hexafluorobutadiene adsorbed on bare CoSi2(111), ending in a Si-Co-Si trilayer, molecular adsorption, coverage 0.91 nm⁻²; r²SCAN+rVV10 (remark: at best metastable, as a reacted form is lower in r2SCAN+rVV10); adsorbate charge state from Bader charge analysis (net charge, electron gain negative) -1.39 e; work function change upon adsorption 0.38 eV